Computed values

Within r2SCAN, a chromium-for-hafnium substitution in o-HfO2 (No. 29) is found to have a d_min(Cr–O), q = -2 of 2.02 angstrom, an off-center displacement of Cr (charge state -2) of 0.20 angstrom, a d_min(Cr–O), q = -4 of 2.02 angstrom and an off-center displacement of Cr (charge state -4) of 0.85 angstrom.

Within DD-RSH-CAM, interstitial Cr in tetragonal PbTiO3 (P4mm) is found to have a d_min(Cr–O), q = +6 of 1.72 angstrom, a d_min(Cr–O), q = +3 of 1.89 angstrom, a d_min(Cr–O), q = +2 of 1.94 angstrom, a d_min(Cr–O), q = +1 of 1.94 angstrom and a d_min(Cr–O), q = 0 of 1.95 angstrom.

The chromium interstitial in MgAl2O4 spinel (No. 227) was studied in HSE06, where its d_min(Cr–O), q = +4 equals 1.80 angstrom, its d_min(Cr–O), q = +3 equals 1.94 angstrom, its d_min(Cr–O), q = +2 equals 1.92 angstrom, its d_min(Cr–O), q = +1 equals 1.91 angstrom, its d_min(Cr–O), q = 0 equals 1.93 angstrom and its d_min(Cr–O), q = -1 equals 1.91 angstrom.